Calculated properties

| Crystal | Symmetry | Case | experiment | Functional | Remark | Result |
|---|---|---|---|---|---|---|
| CdHgTe2 | P4/mmm | superlattice with a 1 + 1 repeat | - | LDA | - | density of states within about 0.4 eV of the Fermi energy 0.438 states/eV per atom |
| Ti2C | P-3m1 | - | - | PBEsol+D3(BJ)-ATM | - | density of states within about 0.4 eV of the Fermi energy 0.823 states/eV per atom |
| MoAs2 | C2/m | - | - | PBEsol+DMFT | - | highest long-lived on-site d-electron moment in the paramagnetic (PM) phase 0.020 μ_B; highest instantaneous on-site magnetic moment of the d electrons 1.748 μ_B; mass enhancement m*/m 1.080 |
| W | - | - | Poisson's ratio = 0.278 (isotropic-solid value), longitudinal speed of sound = 5221 m/s (293 K, annealed), transverse speed of sound = 2890 m/s (298 K, annealed), Debye temperature = 315 K (bcc, calorimetric) | WC | - | polycrystalline Poisson's ratio ν (Hill average) 0.294; polycrystalline longitudinal sound velocity 5.323 km s⁻¹; transverse elastic wave velocity in the polycrystal 2.875 km s⁻¹; θ_D^el 380.4 K |
| Cd2Hg2SeTe3 | P3m1 | superlattice with a 2 + 2 repeat | - | WC | - | calculated E_gap 0.00 eV |
| YLuTa2N4 | P-3m1 | superlattice with a 3 + 3 repeat | - | AM05 | doubtful: it includes the strain energy of another functional's geometry | heat of formation -1.78 eV atom⁻¹ |
| Zn2SnPbPBi2Sb | P1 | superlattice with a 2 + 2 repeat | - | HSE06 | - | calculated E_gap 0.00 eV |
| MgIrRuCoC | Pmmm | superlattice with a 1 + 1 repeat | - | PBEsol | - | crystal density 10.63 g/cm³; ⟨d_NN⟩ 2.104 Å; cell parameter a 3.752 Å; b-axis length 4.007 Å; unit-cell parameter c 4.037 Å; mean Ru–neighbor distance (2 nearest neighbors) 2.019 Å |
| YCoBi2 | P4/nmm | - | - | r2SCAN | - | density of states within about 0.4 eV of the Fermi energy 0.524 states/eV per atom; spin polarisation in the vicinity of the Fermi level -21.24 %; highest spin magnetic moment among all atomic sites 1.256 μ_B |
| KNaCu2TeSe | P-3m1 | 2 + 2 superlattice | - | HSE06 | - | electron effective mass m* 0.16 mₑ |
| Ni2PdPtSi2 | P4mm | superlattice with a 1 + 1 repeat | - | mBEEF | doubtful: it includes the strain energy of another functional's geometry | heat of formation -0.68 eV atom⁻¹ |
| GeSeS | P21/c | 2 + 2 superlattice | - | rev-vdW-DF2 | - | electron effective mass m* 0.55 mₑ |
| RbAlAsH | R3m | - | - | PET-MAD-S 1.6+D3(BJ) (machine-learned potential) | - | volume per atom 22.7 Å3/atom |
| Zr2MnZn | P4/mmm | - | - | SevenNet-l3i5 (machine-learned potential) | - | volume per atom 17.9 Å3/atom |
| BaHI | P4/nmm | - | - | r2SCAN | - | hole effective mass (harmonic mean over directions) 0.722 mₑ |
| YInN | P3m1 | 4 + 4 superlattice | - | WC | doubtful: it includes the strain energy of another functional's geometry | heat of formation -0.70 eV atom⁻¹ |